When BaZrO₃ in the perovskite structure with 1 Y and 1 F substituting for Zr and O, respectively, per 8 f.u. (lowest-energy ordering found, stress-free Cm structure, pseudocubic setting with a ≤ b ≤ c, clamped single-domain response at 0 K) is calculated with LDA (remark: not checked against measurements; the cell is polar, so this may be a frozen ferroelectric's response), the permittivity between fields of ±1 MV/cm (along a) is 47.3, the polarization induced by 1 MV/cm (along a, in the stiffer sense) is 4.05 μC/cm², the energy density stored at 1 MV/cm (along a, in the stiffer sense) is 2.02 J/cm³, the polarization induced by 1 MV/cm (along a, in the softer sense) is 4.14 μC/cm² and the energy density stored at 1 MV/cm (along a, in the softer sense) is 2.07 J/cm³.
When perovskite-phase SrZrO₃ with 1 bismuth and 1 lithium co-substituted for strontium in every 8 formula units (minimum-energy configuration among those sampled, fully optimized, Pm symmetry, a ≤ b ≤ c in pseudocubic notation, monodomain, clamped-cell response at 0 K) is calculated with PBEsol (remark: not checked against measurements; the cell is polar, so this may be a frozen ferroelectric's response), the permittivity between fields of ±1 MV/cm (along c) is 46.9, the polarization induced by 1 MV/cm (along c, in the stiffer sense) is 3.91 μC/cm², the energy density stored at 1 MV/cm (along c, in the stiffer sense) is 1.94 J/cm³, the polarization induced by 1 MV/cm (along c, in the softer sense) is 4.21 μC/cm² and the energy density stored at 1 MV/cm (along c, in the softer sense) is 2.14 J/cm³.